{"compound": "Cd2 O1 Sc2", "space_group": "P-3m1", "method": "r2SCAN+rVV10", "frequency of ⁴⁵Sc's highest NQR line [MHz]": 1.88}